Calculated properties

We ran PBEsol on HSE06 geometries on the Li–Li complex (LiZn–LiZn) in indium gallium zinc oxide (InGaZnO₄) in No. 10 (Ga and Zn ordered in rows, charge -1, spin 1/2, about Cs symmetry, nucleus: In with 6 O at 2.14 to 2.26 Å, 3.06 Å from the atom with the most spin) (remark: the isotropic part lacks core polarization) and found that its isotropic ¹¹⁵In hyperfine coupling a is -9.97 MHz and its axial ¹¹⁵In hyperfine coupling b (A∥ = a + 2b) is -0.15 MHz.
We ran HSE06 hybrid DFT on N_O near the a-Al₂O₃/a-In₃GaZn₂O₈ interface (0.1 Å into the amorphous In3GaZn2O8 from interface 1, at a site bonded to 1 Al + 1 Ga + 1 In, Fermi level at the VBM of amorphous In3GaZn2O8, against N2 molecules and O2 molecules) (remark: one site in one model; includes a wider rearrangement of the stack; not converged with the cell's size; an unsure charge correction; its depth differs with its charge; not checked against measurements) and found that its formation energy (charge +4) is -3.85 eV.
When the etch step F2(g) → F (on 1 Ge) + F (on 1 O) (F2 breaking its F-F bond) on bare rutile GeO₂(110) slab (in-plane cell area of 1.07 nm²) is calculated with HSE06-D3(BJ)//r²SCAN+rVV10 (remark: not checked against measurements; sensitive to the slab's thickness), the adsorption energy before reaction (negative if bound) is -0.12 eV and the reaction energy (from the separated reactants to the product) is -2.33 eV.
When Fe on Zr's site in monoclinic ZrO2 in P21/c (net spin 5 μB at charge +1 and 4 μB at charge 0) is calculated with HSE06 hybrid DFT (remark: the spin is unsure), the transition level above valence band (+1/0) is 0.76 eV and the transition level below conduction band (+1/0) is 4.53 eV.
We ran harmonic transition-state theory on rev-vdW-DF2 on the reaction Al(CH3)2(Cp)* → Al(CH3)(Cp)* + CH3* on Al-terminated D023-ZrAl3(110) (remark: this method missed its lab check on barriers; the saddle has no imaginary mode on a rigid slab) and found that its log10 of the forward rate constant in s⁻¹ (200 °C) is 12.4, its log10 of the forward rate constant in s⁻¹ (300 °C) is 12.4, its log10 of the forward rate constant in s⁻¹ (400 °C) is 12.4, its log10 of the backward rate constant in s⁻¹ (300 °C, per site at unit coverages) is 10.6 and its log10 of the reaction probability per collision from the gas (300 °C) is 0.0.
We ran r2SCAN meta-GGA on an O atom (bonded to 1 In and 3 Ga at 1.84 to 2.43 Å) in amorphous In-Ga-Zn oxide (In:Ga:Zn = 2:3:1) (defect-free, quenched sample 6) (remark: such values missed their lab check; a learned potential made the glass) and found that its quadrupole coupling C_Q of ¹⁷O is -3.22 MHz and its field-gradient asymmetry η is 0.26.
When Sn replacing Au at the coherent twin interface with (111) twin plane in gold (Au) in No. 225 is calculated with RPBE on rescaled r²SCAN geometries (VASP) (remark: not checked against measurements), the segregation energy (on the site nearest the fault plane, negative if bound) is -0.039 eV.
We ran DD-r²SCAN on the Si–Ta complex (SiHf–TaHf) in ferroelectric orthorhombic hafnium dioxide (lowest-energy configuration for each charge state) (remark: the supercell may bias an open shell's anisotropy; not checked against measurements) and found that its slope of the formation energy with tensile biaxial strain in the (001) plane (charge -2, Fermi level at the valence band top) is -196 meV/% and its slope of the formation energy with tensile strain under uniaxial stress along [100] (charge -2, Fermi level at the valence band top) is -35 meV/%.
When the gas-phase oxidative addition Ir(EtCp)(CO) + H2O → IrH(EtCp)(OH)(CO) is calculated with ωB97M-V//ωB97X-D3(BJ), the Eckart tunneling factor at the highest transition state (100 °C, singlet path) is 1, the Eckart tunneling factor at the highest transition state (200 °C, singlet path) is 1, the Eckart tunneling factor at the highest transition state (300 °C, singlet path) is 1 and the Eckart tunneling factor at the highest transition state (400 °C, singlet path) is 1.
When a Cl interstitial (Clᵢ) in c-elemental silicon (charge 0, spin 1/2, about C2 symmetry, nucleus: Si with 4 Si at 2.35 to 2.36 Å, 4.46 Å from the atom with the most spin, mean of 2 alike) is calculated with HSE06 hybrid DFT (remark: the cell is far too small for this state; sensitive to the k-mesh; rough, as it's sensitive to the k-mesh; the isotropic part lacks core polarization), the isotropic ²⁹Si hyperfine coupling a is -14.1 MHz and the axial ²⁹Si hyperfine coupling b (A∥ = a + 2b) is -0.32 MHz.
When MgCp2 adsorbed on chlorinated rutile TiO2(110), with 2.6 terminal Cl and 2.6 bridging Cl per nm² (molecular adsorption, coverage 0.87 nm⁻²) is calculated with RPBE-D3//r²SCAN+rVV10 (remark: not checked against measurements; depends on the slab's thickness), the adsorption energy (negative if bound) is -0.84 eV.
We ran r2SCAN meta-GGA on a Zn atom (neighbours O at 1.97, 1.99, 2.01 and 2.13 Å; nearest metal Zn at 2.85 Å; 2.23 Å from the defect) at interstitial H (charge +1; as a hydroxyl; nearest metals Zn at 2.2 Å, In at 2.6 Å, In at 2.7 Å, In at 2.7 Å and In at 2.9 Å) in amorphous InZnO_x (In/Zn = 1/1) (remark: such values missed their lab check; a learned potential made the glass) and found that its quadrupole coupling C_Q of ⁶⁷Zn is 10.4 MHz and its field-gradient asymmetry η is 0.65.
We ran ωB97M-V//ωB97X-D3(BJ) on an intermediate in the gas-phase ligand metathesis ScBr₃ + Ga(CH₃)₃ → Sc(CH₃)Br₂ + Ga(CH₃)₂Br (2S+1 = 1, both reactant-side and product-side bonds present) (remark: not checked against measurements) and found that its enthalpy at 298 K relative to the separated reactants is -120.5 kJ/mol.
When the aqueous cleavage of the Si-O bond of SiF3-OAl(OH)2(H2O) (a cluster model of a silicate of Al) by water (3 further explicit waters, in pure water, associative path) is calculated with ωB97M-V/SMD//B3LYP-D4 (remark: this method missed its lab check; the metal has fewer neighbors than in many solids, so may react far more easily than its film; the metal may hold too few waters; forms with a further bridge, which can be much lower, were left out), the gas-phase electronic part of the Gibbs energy barrier at 25 °C is 52.0 kJ/mol, the continuum solvation part of the Gibbs energy barrier at 25 °C is -8.3 kJ/mol, the zero-point part of the Gibbs energy barrier at 25 °C is -4.2 kJ/mol, the thermal enthalpy part of the Gibbs energy barrier at 25 °C is -2.7 kJ/mol and the entropic (-TΔS) part of the Gibbs energy barrier at 25 °C is 4.8 kJ/mol.
When a C atom (bonded to H, 2 C and Hf, and to W of the surface) of intact adsorbed HfCp(NMe2)3 on W(110) (clean surface) (coverage = 0.88/nm2) is calculated with r²SCAN ΔSCF on r²SCAN+rVV10 geometries (remark: its lab check passed, but had no case like this; partly dissociated, with a bond stretched by over 18%), the core-level C 1s binding energy (from the Fermi level, calibrated to one measured line) is 283.96 eV.
We ran RPBE ΔSCF on r²SCAN+rVV10 geometries on an N atom (bonded to 2 C and Ta; N-C 1.43 to 1.45 Å, N-Ta 2.04 Å; one of 4 alike) of intact adsorbed Ta(NMe2)5 on clean C54-TiSi₂(001) (coverage = 0.64/nm2) (remark: its lab check passed, but had no case like this; the thin slab distorts; the surface is metastable, as it has a lower form; at best metastable, as a reacted form is lower; the hole is probably overscreened in this small cell) and found that its core-level N 1s binding energy (from the Fermi level, calibrated to one measured line) is 398.52 eV.
We ran optB88-vdW//rev-vdW-DF2 on scission of surface-bound CH₂CH into surface-bound CH₂ and CH on the Hf/N termination of HfN(100) (remark: the same calculation in rev-vdW-DF2 missed its lab check) and found that its activation barrier from the adsorbed reactant is 1.97 eV.
When AlCpCl adsorbed on Al/Cu-terminated θ-CuAl2(101) is calculated with r²SCAN+rVV10//rev-vdW-DF2 (remark: the same calculation in rev-vdW-DF2 missed its lab check), the formation energy (against Al(s), CH4(g), HCl(g) and H2(g)) is 4.18 eV.
When the MoOCl₃ + N₂H₄ → Mo(NH₂NH)(OH)Cl₃ addition transition state in the gas phase (S = 1/2 pathway) is calculated with ωB97X-D3(BJ), the H-N distance (breaking bond) is 1.25 Å, the H-N Mayer bond order (breaking bond) is 0.46, the Mo-N distance (forming bond) is 2.16 Å, the Mo-N Mayer bond order (forming bond) is 1.18, the H-O distance (forming bond) is 1.26 Å and the H-O Mayer bond order (forming bond) is 0.45.
We ran r²SCAN+rVV10 on the etch step CH2F2(g) → CH2F (on 1 Cu) + F (on 1 Cu), with the surface's Cu-Cu and Cu-Cu formed (CH2F2 breaking its C-F bond) on (111) face of Cu₂O with no preadsorbed species (in-plane cell area of 1.24 nm²) (remark: not checked against measurements; a higher saddle may lie on the way; the saddle covers only a later part of the step; the saddle covers only part of the step; the surface is metastable, as it has a lower form) and found that its reverse barrier is 0.98 eV.
We ran harmonic transition-state theory on r²SCAN+rVV10//rev-vdW-DF2 on the reaction RuO(PhEt)* → RuO* + PhEt* on Ru(10-11) (PhEt: ethylbenzene) (remark: the same calculation in rev-vdW-DF2 missed its lab check on barriers; an adsorbate's ring lies on the surface, and has nearly left its metal) and found that its log10 of the forward rate constant in s⁻¹ (200 °C) is 9.2, its log10 of the forward rate constant in s⁻¹ (300 °C) is 9.9 and its log10 of the forward rate constant in s⁻¹ (400 °C) is 10.3.
We ran DD-PBE0 on r²SCAN geometries on amorphous ZrSiO₄ with one added Co atom (charge q = +2, EF − E_VBM = Eg/2, mean of the per-cell minimum-energy sites) (remark: not checked against measurements; a learned potential made the glass) and found that its solution energy (against a free Co atom) is -4.57 eV.
We ran r2SCAN meta-GGA on Mg impurity in the (111) Σ7 twist grain boundary of FCC Cu (1 solute atom per 1.16 nm²) (remark: only its sign was checked against measurements) and found that its Rice-Wang change in the work of separation per solute atom (negative if embrittling) (solute at its most stable site on either fracture surface) is -0.40 eV and its change in the work of separation per area (solute at its most stable site on either fracture surface) is -0.06 J/m².
We ran DFT (PBEsol) on the band of the O-H stretch of OH bonded to Hf (the 3rd highest in wavenumber of 3 such; one mode per cell) at the reacting site before the step Hf-O-H* + SiH(NMe2)3 → Hf-O-SiH(NMe2)2* + HNMe2 (earlier: HfCl4 binds at O-H and loses Cl as HCl, then H2O replaces the grafted group's Cl with OH, releasing HCl (three times)) on α-cristobalite SiO2(101) with 4.9 single silanols per nm² (1.6 nm² cell) (remark: not checked against measurements) and found that its infrared intensity (per cell, field normal to the surface) is 23 km/mol.